First-principles data

crystal	space group	system	experiment	functional	remark	result
ZrSrC4	#12	-	-	PBEsol	-	average volume per atom 13.7 Å^3/atom
Mg3B5C	#38	-	-	PBE	-	enthalpy of formation -0.11 eV per atom
Zr8C3N5	#12	C2/m order with 54% unlike pairs	-	PET-OMat-S (machine-learned potential)	-	incompressibility 232 GPa
YSbO4	#141	-	-	LDA	-	enthalpy of formation -2.38 eV per atom
AgTa2	#140	-	-	EAM (force field)	without LO-TO splitting	highest phonon wavenumber at q = 0 (without LO–TO splitting) 256 1/cm
PtS2	P-3m1	+1% biaxial strain in the (0001) plane	-	LDA	-	minimum optical phonon frequency ω_min at the Γ point (imaginary modes negative) 290.5 1/cm
Zn3MgCa2O6	#146	-3% biaxial strain in the (0001) plane, other dimensions held	-	PBEsol	-	calculated direct gap E_g,dir 1.784 eV
TlGaSSe	P-6m2	-1% uniaxial strain along [1-100]	-	PBE+D3(BJ)	-	cell parameter a 3.861 angstrom; c-axis length 15.92 angstrom; ρ 6.184 g/cm^3; avg. NN distance r_NN 2.530 angstrom; min. Se–1NN distance 2.499 angstrom; largest Se–ligand distance in the first coordination shell 2.507 angstrom
Mn2NiGaN	P4/mmm	+5.4% shear strain between [001] and [100]	-	r2SCAN	-	density of states within about 0.2 eV of the Fermi energy 0.625 states/eV per atom; near-E_F spin polarization -18.33 %; maximum local spin moment 2.876 μB
W3MoO12	P4mm	-1% biaxial strain in the (001) plane	-	PBEsol	doubtful	strain energy E_s 4.125 meV atom⁻¹
CuInTe2 (copper indium telluride)	-	isolated sheet	-	PBEsol+D3(BJ)	-	IP 4.43 eV
Zn2SSe	#156	-	-	r2SCAN	-	calculated direct gap E_g,dir 2.086 eV
PtZr2Se6	-	isolated sheet	-	LDA	-	avg. NN distance r_NN 2.555 angstrom; thickness between the outermost atoms 3.166 angstrom; cell parameter a 6.209 angstrom; mean Pt-site bond distance (CN = 6) 2.529 angstrom
beta-silicon nitride	-	+2% biaxial strain in the (10-10) plane, other dimensions held	Si3N4 (amorphous): electron mass 0.5 m_e (film, approximate value)	PW91	-	m_e* 0.50 mₑ
TaBiO2Se2	#156	-	-	LDA	doubtful: it includes the strain energy of another functional's geometry	enthalpy of formation -0.94 eV per atom
TiAl (titanium aluminide)	#129	+3% uniaxial strain along [110], other dimensions held	-	PBEsol	-	avg. NN distance r_NN 2.753 angstrom; min. Ti–1NN distance 2.753 angstrom; largest Ti–ligand distance in the first coordination shell 2.973 angstrom
AlScN2	#156	on the lattice of InAlN2	-	PBE	-	m_e* 1.34 mₑ
SnHfO4	#115	at 20 GPa	-	PBE	-	calculated direct gap E_g,dir 2.618 eV
GaSc2YN4	#12	-	-	r2SCAN	-	calculated direct gap E_g,dir 0.884 eV
GeSn2C2	Imm2	-	-	rev-vdW-DF2	-	largest C–ligand distance in the first coordination shell 1.890 angstrom
TaNbC2	P-6m2	-	-	LDA	without LO-TO splitting	highest phonon wavenumber at q = 0 (without LO–TO splitting) 708 1/cm
Zn2Hg2CdTe5	#44	+1.5% uniaxial strain along [100]	-	PET-OMAD-S+D3(BJ) (machine-learned potential)	-	strain energy E_s 0.880 meV atom⁻¹; uniaxial stress (+ tensile, − compressive) 0.621 GPa
W3Ta3C5	#8	-	-	PBEsol	-	enthalpy of formation -0.31 eV per atom
LaBi (lanthanum bismuthide)	#225	-	-	r2SCAN	-	average volume per atom 37.0 Å^3/atom
GaPb	#119	-	-	optB86b-vdW	-	density of states within about 0.2 eV of the Fermi energy 0.578 states/eV per atom; average band velocity magnitude at E_F 10.32 10⁵ m/s
Rh3Si2	#164	-1% biaxial strain in the (0001) plane	-	r2SCAN	-	cell parameter a 3.928 angstrom; c-axis length 5.123 angstrom; ρ 8.852 g/cm^3; avg. NN distance r_NN 2.385 angstrom; min. Si–1NN distance 2.359 angstrom; largest Si–ligand distance in the first coordination shell 2.712 angstrom
Nb2CrCo3	P63/mmc	-	-	PBEsol	-	cell parameter a 4.785 angstrom; c-axis length 7.579 angstrom; ρ 9.162 g/cm^3; avg. NN distance r_NN 2.476 angstrom
HfGeO4	P21/m	-	-	PBE	-	mean Ge-site bond distance (CN = 4) 1.849 angstrom
TiHfS2Se2	-	isolated sheet	-	PBEsol	-	vacuum work function 5.38 eV
AlTaO4 (aluminium tantalate)	#36	+2.25% biaxial strain in the (001) plane	-	HSE06@PBE	-	calculated direct gap E_g,dir 4.553 eV
C15 HfCo2	Fd-3m	-	-	optB88-vdW	-	density of states within about 0.2 eV of the Fermi energy 1.409 states/eV per atom; near-E_F spin polarization -5.22 %; maximum local spin moment 0.307 μB
ZrHfGe2O8	#115	-	-	PBEsol	without LO-TO splitting	highest phonon wavenumber at q = 0 (without LO–TO splitting) 738 1/cm